First-principles data

When CaFe5O7 (P21/m, No. 11) is calculated with r²SCAN+U, the average QTAIM charge of Ca is 1.57 e, the average QTAIM charge of Fe is 1.60 e and the average QTAIM charge of O is -1.37 e. We ran r2SCAN on DyNi2Ga3 (P6/mmm, No. 191) and found that its average QTAIM charge of Dy is 1.58 e, its average QTAIM charge of Ni is -0.63 e and its average QTAIM charge of Ga is -0.11 e. We ran r2SCAN on Sr2MnCu3Ge4 (P-4m2, No. 115) and found that its average QTAIM charge of Sr is 1.38 e, its average QTAIM charge of Mn is 0.52 e, its average QTAIM charge of Cu is -0.26 e and its average QTAIM charge of Ge is -0.62 e. We ran r²SCAN+rVV10 on Ba2Cu2ZrSe5 (C2/m, No. 12) and found that its average QTAIM charge of Ba is 1.43 e, its average QTAIM charge of Cu is 0.35 e, its average QTAIM charge of Zr is 2.01 e and its average QTAIM charge of Se is -1.12 e.